Computed values

According to PET-MAD-S 1.6 (machine-learned potential), rhombohedral Al7AsSb6 in R3m has a compression modulus of 53 GPa.
At the MACE-MPA-0 (machine-learned potential) level, tetragonal Ca6HfSe7S in I4mm shows a compression modulus of 43 GPa.
At the PET-MAD-S 1.6 (machine-learned potential) level, tetragonal Sr2F2ClBr in P4mm shows a compression modulus of 45 GPa.
At the SevenNet-l3i5 (machine-learned potential) level, HfZrTaNbGe2 in C2/c shows a compression modulus of 145 GPa.
According to PET-OMat-S (machine-learned potential), orthorhombic BaSrZn4 in Imm2 (remark: doubtful: it relaxed to a cell whose proportions differ from the given one's by over 8%) has a compression modulus of 25 GPa.
According to PET-MAD-S 1.6 (machine-learned potential), tetragonal Fr2AuScBr2Cl4 in I4/mmm has a compression modulus of 20 GPa.
According to HSE06, Ba2AgAuO4 in C2/m has a compression modulus of 78 GPa.
According to rVV10, monoclinic Zr2HfNbSe8 in C2/m has a compression modulus of 37 GPa.
At the SevenNet-0 (machine-learned potential) level, LaSeF in P63mc shows a compression modulus of 61 GPa.
According to MACE-MPA-0 (machine-learned potential), triclinic ZnCd3Sb4P4 in P1 has a compression modulus of 32 GPa.
At the r2SCAN level, MgSn2 in R-3m shows a compression modulus of 41 GPa.
At the HSE06 level, ReCoB2 in Amm2 shows a compression modulus of 356 GPa.
At the PBEsol level, tetragonal Y3Zn2Si in P4/mmm shows a compression modulus of 72 GPa.
According to PBEsol, Ta4GaGeC2 in P-6m2 has a compression modulus of 215 GPa.
At the SevenNet-0 (machine-learned potential) level, trigonal Hf2Ti2CN3 in P-3m1 shows a compression modulus of 291 GPa.
At the EAM (force field) level, orthorhombic TaW3 in Immm shows a compression modulus of 274 GPa.
At the PET-MAD-S 1.6 (machine-learned potential) level, orthorhombic TaNb5Cd3Ag in Amm2 shows a compression modulus of 122 GPa.
According to HSE06, hexagonal TiNiAs in P63/mmc has a compression modulus of 162 GPa.
According to PBEsol, rhombohedral TiNiSi4 in R-3m has a compression modulus of 142 GPa.
According to SevenNet-0 (machine-learned potential), triclinic Sr3Ca5Ru2N8 in P1 has a compression modulus of 44 GPa.
At the PET-OMAD-S (machine-learned potential) level, orthorhombic Y3GaSe2 in Immm shows a compression modulus of 70 GPa.
According to MACE-MPA-0 (machine-learned potential), tetragonal NbMo2Pt in P42/mmc has a compression modulus of 228 GPa.
At the PET-OMat-S (machine-learned potential) level, tetragonal NbMo3V8 in P-4m2 shows a compression modulus of 198 GPa.
According to PET-MAD-S 1.6 (machine-learned potential), tetragonal Tl4GeSb2Te in I-42m has a compression modulus of 39 GPa.
At the PET-OMat-S (machine-learned potential) level, trigonal Ta4CP2N in P-3m1 shows a compression modulus of 218 GPa.
According to PBEsol, tetragonal CaMgBi in I4/mmm has a compression modulus of 41 GPa.
According to HSE06, rhombohedral Sr2PtCu3 in R-3m has a compression modulus of 63 GPa.
According to PBEsol, monoclinic Ca2Sn3Al in Cm has a compression modulus of 45 GPa.
According to MACE-MPA-0 (machine-learned potential), orthorhombic Al3GaSb2Bi2 in Fmm2 has a compression modulus of 50 GPa.
At the PET-MAD-S 1.6 (machine-learned potential) level, orthorhombic TaZrWSi6 in Fmm2 shows a compression modulus of 153 GPa.
At the PET-MAD-S 1.6 (machine-learned potential) level, tetragonal NaLiSe in P42/mmc shows a compression modulus of 29 GPa.
According to PET-OMat-S (machine-learned potential), orthorhombic Zr2AuZn in Pmm2 has a compression modulus of 110 GPa.